DFT results

Formula, Space group, System, Method, Remark, Result
CuAu-I ordered GaInAs₂, -, "Hf on the Ga site, In and Ga in alternate (001) planes (the real alloy is mostly random), charge +1, atom: Ga with 4 As at 2.46 to 2.50 Å, 4.2 Å from the defect", HSE06 ΔSCF on r2SCAN geometries, "such values missed their lab check, which had only other elements; one k-point can split like atoms by about 0.3 eV", Ga 2p core-level binding energy shift from the defect-free crystal 0.25 eV
wurtzite GaN, P63mc, "Sn on Ga's site next to a vacancy of N, charge 0, atom: Ga with 3 N at 1.95 to 2.07 Å, 1.8 Å from the defect", r2SCAN ΔSCF, "such values missed their lab check, which had only other elements", Ga 2p core-level binding energy shift from the defect-free crystal -0.40 eV; initial-state Ga 2p binding-energy shift with respect to the pristine crystal 0.11 eV; final-state term of the Ga 2p CLS (referenced to the defect-free bulk) -0.51 eV
InGaZnO₄ quenched into the amorphous state at 270 K ps⁻¹, -, "Ga atom (with a share of the trapped electrons; neighbours O at 1.91, 1.92 and 1.95 Å; nearest metal Ga at 2.54 Å; 4.11 Å from the defect) at an O vacancy holding one H (charge -1; as H on metal; the missing O was bonded to 1 In, 1 Ga and 2 Zn; nearest metals Ga at 1.9 Å, In at 2.2 Å, Zn at 2.2 Å, Zn at 2.7 Å and Zn at 3.6 Å)", r2SCAN ΔSCF, "not checked against measurements; a learned potential made the glass; it may ionize in a larger cell; metals trap two of the electrons, and in HSE06 such forms are almost never as stable as charge +1; without the cell's charged background, about 0.2 eV higher per unit of positive charge", ΔE_B(Ga 2p) with respect to the pristine-film Ga average -0.95 eV
a-GaZnO (Ga:Zn = 5:1), -, "Ga atom (neighbours O at 1.80, 1.85 and 1.90 Å; H at 1.58 Å; nearest metal Ga at 3.08 Å; 1.58 Å from the defect) at an O vacancy holding one H (charge +1; as H on metal; the missing O was bonded to 3 Ga; nearest metals Ga at 1.8 Å, Ga at 2.0 Å, Ga at 2.0 Å, Zn at 3.2 Å and Ga at 3.4 Å)", LAK ΔSCF on r2SCAN geometries, "not checked against measurements; a learned potential made the glass; includes a lasting rearrangement of the glass; without the cell's charged background, about 0.2 eV higher per unit of positive charge", ΔE_B(Ga 2p) with respect to the pristine-film Ga average -0.14 eV
Al₂O₃/Al₀.₂₅Ga₀.₇₅N(0001), -, Ga atom (bonded to 3 N at 1.94 Å; 2.0 Å from the defect's centre; 6.0 Å into the Al0.25Ga0.75N from the interface at the Ga face (0001) of Al0.25Ga0.75N) at an N vacancy (charge +1; 6.1 Å into the Al0.25Ga0.75N from the interface at the N face (000-1) of Al0.25Ga0.75N) in a stack, PBEsol ΔSCF on HSE06 geometries, atoms' shifts narrowly missed their lab check; one small model of the interface; the glass has partly ordered, change in the same atom's Ga 2p binding energy on introducing the defect 0.50 eV; initial-state term of ΔE_B(Ga 2p) relative to the same atom in the defect-free model 0.91 eV; final-state (screening) contribution to the Ga 2p binding energy shift relative to the same atom in the defect-free structure -0.41 eV
amorphous In-Ga-Zn oxide (In:Ga:Zn = 1:4:1), -, "Ga atom (neighbours O at 1.84, 1.85 and 1.87 Å; H at 1.55 Å; nearest metal Zn at 2.94 Å; 1.55 Å from the defect) at interstitial H (charge -1; as H on metal; nearest metals Ga at 1.5 Å, Zn at 1.7 Å, Ga at 2.9 Å, Ga at 3.3 Å and Ga at 3.4 Å)", LAK ΔSCF on r2SCAN geometries, "not checked against measurements; a learned potential made the glass; usually not the lowest form at this charge; without the cell's charged background, about 0.2 eV higher per unit of positive charge", ΔE_B(Ga 2p) with respect to the pristine-film Ga average -0.24 eV
Al₂O₃ on In₀.₅Ga₀.₅As(001) (As-term.), -, "Ga atom (bonded to 4 As at 2.49 to 2.83 Å; 2.5 Å from the defect's centre; 2.5 Å into the In0.5Ga0.5As from the interface) at an As dangling bond (backed by one As, one Ga and one In) (charge -1; 1.0 Å into the In0.5Ga0.5As from the interface) in a stack", HSE06 ΔSCF, atoms' shifts narrowly missed their lab check; one small model of the interface; the alloy is an ordered stand-in, Ga 2p XPS chemical shift relative to the average binding energy inside defect-free In₀.₅Ga₀.₅As -0.15 eV
non-crystalline In–Ga–Zn oxide with [In]:[Ga]:[Zn] = 3:1:2, -, "Ga atom (neighbours O at 1.94, 1.99, 1.99, 2.11 and 2.13 Å; H at 1.71 Å; nearest metal Ga at 2.87 Å; 1.71 Å from the defect) at an O vacancy holding two H (charge 0; as two H on metals; the missing O was bonded to 2 In and 1 Ga; nearest metals In at 1.8 Å, Ga at 2.1 Å, In at 2.4 Å, Ga at 3.1 Å and Zn at 3.4 Å)", LAK ΔSCF on r2SCAN geometries, not checked against measurements; a learned potential made the glass; includes a lasting rearrangement of the glass, ΔE_B(Ga 2p) with respect to the pristine-film Ga average -0.18 eV
Si3N4 on the polar faces of GaN, -, Ga atom (bonded to 4 N at 1.94 to 1.95 Å; 5.9 Å into the GaN from the interface at the Ga face (0001) of GaN) in a stack, HSE06 ΔSCF, atoms' shifts narrowly missed their lab check; one small model of the interface, Ga 2p binding energy shift relative to the average inside the GaN layer -0.01 eV
bilayer of a-Al₂O₃ on top of a-InGa₃Zn₂O₈, -, Ga atom (bonded to 4 O at 1.79 to 1.95 Å; 2.2 Å from the defect's centre; 0.4 Å into the amorphous InGa3Zn2O8 from the interface) at an O vacancy with added 2 H (charge +4; 1.1 Å into the amorphous Al2O3 from the interface) in a stack, PBEsol ΔSCF on HSE06 geometries, atoms' shifts narrowly missed their lab check; one small model of the interface; includes a wider rearrangement of the stack; atoms move off their sites; the passivant doesn't stay bonded at the defect, Ga 2p CLS vs. mean BE inside defect-free a-InGa₃Zn₂O₈ 1.03 eV; Ga 2p initial-state shift with respect to the average binding energy in the interior of the amorphous InGa₃Zn₂O₈ without the defect 0.92 eV; final-state relaxation component of the gallium 2p photoemission shift from the average line inside the amorphous InGa₃Zn₂O₈ before the defect is introduced 0.11 eV
a-InGaO (In:Ga = 3:1), -, "Ga atom (with a share of the trapped electrons; neighbours O at 1.83, 1.88 and 2.03 Å; nearest metal In at 2.70 Å; 2.69 Å from the defect) at an O vacancy holding one H (charge -1; as H on metal; the missing O was bonded to 1 In and 2 Ga; nearest metals Ga at 1.8 Å, In at 2.0 Å, Ga at 2.7 Å, Ga at 3.0 Å and Ga at 3.5 Å)", HSE06 ΔSCF on r2SCAN geometries, "not checked against measurements; a learned potential made the glass; it may ionize in a larger cell; metals trap two of the electrons, and in HSE06 such forms are almost never as stable as charge +1; without the cell's charged background, about 0.2 eV higher per unit of positive charge", ΔE_B(Ga 2p) with respect to the pristine-film Ga average -0.66 eV
non-crystalline In–Ga–Zn oxide with [In]:[Ga]:[Zn] = 3:1:1, -, "Ga atom (neighbours O at 1.84, 1.86, 1.91, 1.99 and 2.13 Å; nearest metal Ga at 2.95 Å), defect-free, melt-quenched sample 1", r2SCAN ΔSCF, not checked against measurements; a learned potential made the glass, ΔE_B(Ga 2p) with respect to the pristine-film Ga average -0.19 eV
beta-gallium oxide, "C2/m, monoclinic", "C on the O site, charge -2, on the O site with 4 Ga at 1.87 to 2.07 Å, atom: Ga with 1 C at 1.92 Å and 5 O at 1.97 to 2.32 Å, 1.9 Å from the defect", HSE06 ΔSCF on r2SCAN geometries, "such values missed their lab check, which had only other elements", Ga 2p core-level shift relative to the same site in the perfect crystal -1.63 eV; Ga 2p XPS chemical shift vs. the mean of all gallium sites in the defect-free crystal -1.68 eV
amorphous In-Ga oxide (In:Ga = 1:2), -, "Ga atom (with a share of the trapped electrons; neighbours O at 1.86, 1.96, 2.01 and 2.14 Å; nearest metal In at 2.91 Å; 1.93 Å from the defect) at an O vacancy (charge 0; the missing O was bonded to 1 In and 3 Ga; nearest metals In at 1.8 Å, Ga at 1.9 Å, Ga at 2.3 Å, Ga at 2.3 Å and Ga at 3.2 Å)", HSE06 ΔSCF on r2SCAN geometries, not checked against measurements; a learned potential made the glass, ΔE_B(Ga 2p) with respect to the pristine-film Ga average -0.40 eV
a-InGaO (In:Ga = 1:1), -, "Ga atom (neighbours O at 1.81, 1.85 and 1.91 Å; H at 1.60 Å; nearest metal Ga at 2.89 Å; 1.6 Å from the defect) at an O vacancy holding one H (charge +1; as H on metal; the missing O was bonded to 1 In and 2 Ga; nearest metals Ga at 1.8 Å, In at 2.0 Å, Ga at 2.7 Å, Ga at 3.0 Å and In at 3.2 Å)", HSE06 ΔSCF on r2SCAN geometries, "not checked against measurements; a learned potential made the glass; without the cell's charged background, about 0.2 eV higher per unit of positive charge", ΔE_B(Ga 2p) with respect to the pristine-film Ga average -0.29 eV
amorphous In-Ga-Zn oxide (In:Ga:Zn = 2:1:2), -, "Ga atom (with a share of the trapped electrons; neighbours O at 1.88, 1.90 and 1.92 Å; nearest metal In at 2.59 Å; 2.57 Å from the defect) at an O vacancy holding one H (charge -1; as H on metal; the missing O was bonded to 2 Ga and 1 Zn; nearest metals Zn at 1.7 Å, Ga at 1.8 Å, Ga at 2.6 Å, Zn at 2.9 Å and In at 3.2 Å)", r2SCAN ΔSCF, "not checked against measurements; a learned potential made the glass; it may ionize in a larger cell; metals trap two of the electrons, and in HSE06 such forms are almost never as stable as charge +1; includes a lasting rearrangement of the glass; without the cell's charged background, about 0.2 eV higher per unit of positive charge", ΔE_B(Ga 2p) with respect to the pristine-film Ga average -0.42 eV
gallium arsenide, -, "B on the Ga site next to the Ga vacancy, charge -3, atom: Ga with 4 As at 2.42 to 2.49 Å, 3.9 Å from the defect", PBEsol ΔSCF on r2SCAN geometries, "such values missed their lab check, which had only other elements; one k-point can split like atoms by about 0.3 eV", Ga 2p core-level binding energy shift from the defect-free crystal -0.78 eV
non-crystalline In–Ga–Zn oxide with [In]:[Ga]:[Zn] = 2:2:1, -, "Ga atom (neighbours O at 1.85, 1.87, 1.87 and 1.88 Å; nearest metal In at 3.17 Å; 3.57 Å from the defect) at interstitial H (charge +1; as a hydroxyl; nearest metals Ga at 2.3 Å, Ga at 2.3 Å, Zn at 2.4 Å, Zn at 2.5 Å and In at 2.6 Å)", HSE06 ΔSCF on r2SCAN geometries, "not checked against measurements; a learned potential made the glass; includes a lasting rearrangement of the glass; without the cell's charged background, about 0.2 eV higher per unit of positive charge", ΔE_B(Ga 2p) with respect to the pristine-film Ga average 0.48 eV
amorphous In-Ga-Zn oxide (In:Ga:Zn = 1:3:2), -, "Ga atom (neighbours O at 1.80, 1.84, 1.85 and 1.88 Å; nearest metal In at 3.01 Å), defect-free, quenched sample 5", HSE06 ΔSCF on r2SCAN geometries, not checked against measurements; a learned potential made the glass, ΔE_B(Ga 2p) with respect to the pristine-film Ga average 0.06 eV
non-crystalline In–Ga–Zn oxide with [In]:[Ga]:[Zn] = 1:3:6, -, "Ga atom (neighbours O at 1.82, 1.89 and 1.90 Å; H at 1.55 Å; nearest metal Zn at 2.90 Å; 1.55 Å from the defect) at an O vacancy holding one H (charge +1; as H on metal; the missing O was bonded to 2 Ga and 1 Zn; nearest metals Ga at 1.8 Å, Zn at 2.3 Å, Ga at 2.3 Å, Zn at 3.1 Å and Ga at 3.1 Å)", r2SCAN ΔSCF, "not checked against measurements; a learned potential made the glass; without the cell's charged background, about 0.2 eV higher per unit of positive charge", ΔE_B(Ga 2p) with respect to the pristine-film Ga average -0.12 eV
amorphous HfO2 on amorphous InGa3Zn2O8, -, Ga atom (bonded to 3 O at 1.82 to 1.87 Å and 1 N at 1.97 Å; bonded to the added N; 6.7 Å into the amorphous InGa3Zn2O8 from the interface) at an O vacancy with added N (charge +1; 6.7 Å into the amorphous InGa3Zn2O8 from the interface) in a stack, HSE06 ΔSCF, atoms' shifts narrowly missed their lab check; one small model of the interface; includes a wider rearrangement of the stack, change in the same atom's Ga 2p binding energy on introducing the defect 0.14 eV
non-crystalline In–Ga–Zn oxide with [In]:[Ga]:[Zn] = 5:1:6, -, metal with a share of the trapped electrons at an O vacancy (charge 0), HSE06 ΔSCF on r2SCAN geometries, not checked against measurements; a learned potential made the glass; some sites may ionize in a larger cell; some sites include a lasting rearrangement of the glass, Ga 2p ⟨ΔE_b⟩ over 6 Ga sites (zero at the mean Ga binding energy of the film without defects) -0.56 eV; Ga 2p BE shift vs. the defect-free film's Ga mean (lowest of 6 Ga sites) -1.03 eV; Ga 2p BE shift vs. the defect-free film's Ga mean (highest of 6 sites occupied by Ga) -0.36 eV; 1σ spread of the Ga 2p core-level binding-energy shift over 6 sites where that atom is Ga 0.25 eV; In 3d ⟨ΔE_b⟩ over 15 In sites (zero at the mean In binding energy of the film without defects) -0.34 eV; In 3d BE shift vs. the defect-free film's In mean (lowest of 15 In sites) -0.91 eV
non-crystalline In–Ga–Zn oxide with [In]:[Ga]:[Zn] = 1:1:2, -, "Ga atom (neighbours O at 1.83, 1.91, 1.99, 2.03 and 2.20 Å; nearest metal Zn at 2.98 Å; 2.49 Å from the defect) at an O vacancy (charge +2; the missing O was bonded to 1 In, 1 Ga and 2 Zn; nearest metals Zn at 1.7 Å, In at 2.3 Å, Ga at 2.5 Å, Zn at 3.1 Å and Zn at 3.3 Å)", r2SCAN ΔSCF, "not checked against measurements; a learned potential made the glass; includes a lasting rearrangement of the glass; without the cell's charged background, about 0.2 eV higher per unit of positive charge", ΔE_B(Ga 2p) with respect to the pristine-film Ga average 0.33 eV